First-principles data

Calculations on Bi2Sb2Se3Te3 (C2/m) with r²SCAN+D3(BJ) yield an enthalpy of mixing ΔH_mix from the C2/m end members Sb4Se3Te3 and Bi4Se3Te3 of -2.966 meV/atom.